First-principles data

Yb2ScTaO6 (space group P-1) by DFT (r2SCAN) -> electronic permittivity by r2SCAN 11.50
AgInHfS$_{4}$ (space group No. 74) by r²SCAN+rVV10 -> volume 22.2 Å³ per atom
Cs(H$_{2}$S)(SeH) (space group No. 11) by hybrid DFT (HSE06) -> net magnetic moment 0.00 μB per atom
MgZnAlO$_{2}$(BO$_{3}$) (space group No. 10), (010) facet by DFT (r2SCAN) -> ionization potential 6.10 eV
YThO$_{3}$I (space group No. 164) by DFT (r2SCAN) -> bulk modulus 41 GPa
YBiO$_{4}$ (space group No. 15) by HSE06+D3 -> net magnetic moment 0.00 μB per atom
IrO$_{2}$H (space group No. 166) by hybrid DFT (HSE06) -> theoretical band gap 3.22 eV
Sr3IrO6 (space group Ia-3) by r²SCAN+rVV10 -> formation energy -2.20 eV per atom
Ac$_{5}$Rh$_{2}$O$_{12}$ (space group No. 12) by DFT (r2SCAN) -> formation energy -2.75 eV per atom
Ba$_{3}$Bi$_{2}$O$_{6}$ (space group No. 139) by DFT (r2SCAN) -> energy of a vacancy of O in a face 3.82 eV
Ni$_{4}$MnGe$_{3}$O$_{12}$ (space group No. 148) by r²SCAN+U -> density 6.05 g/cm³, energy above competing phases 21 meV/atom
NaNi$_{2}$CoO$_{4}$ (space group No. 65) by r²SCAN+U+rVV10 -> bulk modulus 195 GPa
NaTi$_{2}$W$_{7}$Si$_{18}$N$_{36}$(0001) (space group No. 187) by DFT (r2SCAN) -> surface energy 0.10 J/m²
LiMg$_{2}$CdAlS$_{5}$ (space group No. 5) by r²SCAN+rVV10 -> density 2.71 g/cm³, energy above competing phases 26 meV/atom, cohesive energy 3.96 eV/atom
La$_{2}$Sc$_{2}$Sn$_{2}$O (space group No. 139) by DFT (r2SCAN) -> formation energy -1.58 eV per atom
W$_{2}$Mo$_{2}$C$_{3}$(20-21) (space group No. 194) by DFT (r2SCAN) -> surface energy 3.31 J/m²